Computed values

formula & system & functional & remark & ΔE$_{seg}$ for the preferred segregation site, vs an interstitial site in bulk CuAl$_2$ (<0 = bound) [eV] \\
\hline
interstitial O at the Al-terminated θ-CuAl$_2$(001)/Ta-terminated WC-type TaN(0001) coincidence interface & one impurity atom per 1.08 nm², near-coincidence match of 3:15 surface cells, in-plane rotation 15°, misfit accommodated by straining TaN 0.1% and -3.7% & r²SCAN & not checked against measurements; an idealized interface, with no sites tried inside the TaN & -0.76 \\
interstitial N at the (112)[1$\bar{1}$0] symmetric tilt grain boundary in θ-CuAl$_2$ & solute concentration at the boundary of 1 atom/0.83 nm² & RPBE & not checked against measurements; it's nearly two separate defects in one place & -0.13 \\